## orthorhombic BaYb₂Se₄ [Pnma]
r²SCAN+rVV10 results
EFG tensor eigenvalue V_zz for Ba: 2.65 ×10²¹ V/m²
asymmetry parameter η of the Ba EFG tensor: 0.78
Ba quadrupolar coupling magnitude: 15.1 MHz
highest NQR transition frequency for Ba: 8.28 MHz

## orthorhombic KLaF₄ [Pnma]
r²SCAN + spin-orbit coupling results
spin splitting ΔE_VB: 0.00 meV
valence-band spin-splitting constant: 0.00 eV Å
conduction-band spin splitting: 0.00 meV
SOC-induced spin-splitting parameter α (conduction band): 0.00 eV Å

## Cr(BF4)2 [C2/m]
r²SCAN+U+rVV10 results
average atomic basin volume of chromium from Bader analysis: 11.3 Å^3
average atomic basin volume of boron from Bader analysis: 1.0 Å^3
average atomic basin volume of fluorine from Bader analysis: 13.8 Å^3

## triclinic MgMo₂O₂(PO₄)₂ [P1]
r²SCAN+U results
mean-field ordering temperature: 223 K
Curie–Weiss temperature: 134 K
energy span of the magnon dispersion: 154 meV

## La2AgAu3Ge4 [P-4m2]
r²SCAN results
intraband plasma frequency: 4.00 eV
RMS Fermi velocity: 6.70 ×10⁵ m/s
interconnect figure of merit ρλ: 22.1 ×10⁻¹⁶ Ω m²
minimum plasma frequency: 3.15 eV
largest intraband plasma frequency: 4.37 eV
figure of merit ρλ along the optimal transport axis: 18.5 ×10⁻¹⁶ Ω m²

## monoclinic Cs₂NaCoO₄ [P2₁/m]
r²SCAN+U results
number of electrons in occupied 5p states per Cs atom: 5.9
normalized first moment of the occupied Cs 5p projected density of states about the VBM: -7.70 eV
number of electrons in occupied 3d states per Co atom: 6.8
normalized first moment of the occupied Co 3d projected density of states about the VBM: -4.21 eV
number of electrons in occupied 2p states per O atom: 5.0
normalized first moment of the occupied O 2p projected density of states about the VBM: -2.55 eV

## C14H16N8O4Pt [P-1]
r²SCAN+rVV10 results
theoretical smallest direct gap: 2.39 eV
theoretical band-gap energy (incl. SOC): 2.41 eV

## monoclinic P₁₁H₃ [Cm]
r²SCAN+rVV10 results
average Bader charge of P: 0.13 e
average Bader charge of H: -0.46 e